DFT results

elementary step Si₃H₈* → SiH₃SiH₂SiH₂* + H* on the Cl-precovered (8.8 per nm²) Si-terminated RhSi(011) surface of MnP type, axes b < a < c, 1.58 nm² cell | rev-vdW-DF2 (remark: the barrier may be too low, as DFT didn't follow the whole path) | length of the breaking Si-H bond in the transition state: 2.14 angstrom | abs(ν_imag) at the TS, rigid slab: 229 cm-1 | net charge on the adsorbate at the saddle point (Bader partitioning): 0.43 e | ZPE correction to the forward barrier: -0.04 eV
SiH₂F₂* → SiHF₂* + H* on Si-terminated HfSi(210) (b < c < a) | rev-vdW-DF2 | length of the breaking Si-H bond in the transition state: 2.02 angstrom | abs(ν_imag) at the TS, rigid slab: 384 cm-1 | net charge on the adsorbate at the saddle point (Bader partitioning): -0.94 e | ZPE correction to the forward barrier: -0.09 eV
reaction SiH₄* → SiH₃* + H* on Si-terminated CoSi₂(111) precovered with 0.7 iPr-dad per nm², 1.49 nm² cell, iPr-dad: 1,4-diisopropyl-1,4-diazabutadiene | rev-vdW-DF2 (remark: DFT didn't follow the whole path) | length of the breaking Si-H bond in the transition state: 1.53 angstrom | abs(ν_imag) at the TS, rigid slab: 124 cm-1 | net charge on the adsorbate at the saddle point (Bader partitioning): -0.01 e | ZPE correction to the forward barrier: -0.03 eV
SiH₂I₂* dissociation to SiHI₂* + H* on the (110) face of Si-terminated Mo₃Si carrying 3.7 N(CH₃)₂ per nm², 1.35 nm² cell | rev-vdW-DF2 (remark: the layer rearranges into a higher form than its reference, and a lower one may exist; the search may have missed a lower arrangement of the layer) | length of the breaking Si-H bond in the transition state: 2.07 angstrom | abs(ν_imag) at the TS, rigid slab: 391 cm-1 | net charge on the adsorbate at the saddle point (Bader partitioning): -0.62 e | ZPE correction to the forward barrier: -0.03 eV
the reaction SiHF2* → SiF2* + H* on Si/Ti-terminated Ti5Si3(0001) | rev-vdW-DF2 (remark: the program warned about an electronic state) | length of the breaking Si-H bond in the transition state: 2.17 angstrom | abs(ν_imag) at the TS, rigid slab: 585 cm-1 | net charge on the adsorbate at the saddle point (Bader partitioning): -1.21 e | ZPE correction to the forward barrier: -0.06 eV
the reaction SiH3N(CH3)2* → SiH2N(CH3)2* + H* on Ru/Si-terminated CsCl-type RuSi(110) precovered with 3.1 PF3 per nm², 0.97 nm² cell | rev-vdW-DF2 | length of the breaking Si-H bond in the transition state: 3.31 angstrom | abs(ν_imag) at the TS, rigid slab: 441 cm-1 | net charge on the adsorbate at the saddle point (Bader partitioning): -0.05 e | ZPE correction to the forward barrier: -0.07 eV
SiH₃CH₃(ad) → SiH₂CH₃(ad) + H(ad) on Ni/Si-terminated NiSi(111) precovered with CH₃ at 5.2 × 10¹⁴ cm⁻², 1.16 nm² cell | rev-vdW-DF2 (remark: DFT didn't follow the whole path) | length of the breaking Si-H bond in the transition state: 1.66 angstrom | abs(ν_imag) at the TS, rigid slab: 48 cm-1 | net charge on the adsorbate at the saddle point (Bader partitioning): 0.04 e | ZPE correction to the forward barrier: -0.01 eV
SiH₂Cl₂(ad) → SiHCl₂(ad) + H(ad) on Co/Si-terminated CoSi(100) precovered with PF₃ at 4.3 × 10¹⁴ cm⁻², 1.17 nm² cell | rev-vdW-DF2 | length of the breaking Si-H bond in the transition state: 2.21 angstrom | abs(ν_imag) at the TS, rigid slab: 364 cm-1 | net charge on the adsorbate at the saddle point (Bader partitioning): -0.10 e | ZPE correction to the forward barrier: -0.05 eV
step in which adsorbed cyclo[CH(SiH₃)CHCHCHCH] gives up H to the Mo/Si-terminated MoSi₂(110) surface of tetragonal MoSi₂, leaving cyclo[CH(SiH₂)CHCHCHCH]* | rev-vdW-DF2 (remark: an earlier saddle may be higher) | length of the breaking Si-H bond in the transition state: 2.20 angstrom | abs(ν_imag) at the TS, rigid slab: 122 cm-1 | net charge on the adsorbate at the saddle point (Bader partitioning): -0.65 e | ZPE correction to the forward barrier: -0.07 eV
surface reaction SiH₄* → SiH₃* + H* over PtSi(011), Si-terminated, axes b < a < c, with a preadsorbed F density of 5.7 per nm², 1.58 nm² cell | rev-vdW-DF2 (remark: the layer has a lower arrangement that the search missed; the surface itself rearranges; counts from the reactant's rearranged layer) | length of the breaking Si-H bond in the transition state: 2.10 angstrom | abs(ν_imag) at the TS, rigid slab: 174 cm-1 | net charge on the adsorbate at the saddle point (Bader partitioning): 0.42 e | ZPE correction to the forward barrier: -0.02 eV